Q: What does r²SCAN+rVV10 give for a surface Hf atom (bonded to 6 O, and to C of the adsorbate; 0.9 Å below the adsorbate-free surface's top heavy atom) beside intact adsorbed AlMe2Cl on bare monoclinic HfO2(-111) (coverage 0.76 per nm²)?
A: The minimum Hf–O bond length is 2.03 angstrom, the largest bond length d(Hf–O) is 2.26 angstrom and the Hf–C bond length to the adsorbate is 2.81 angstrom.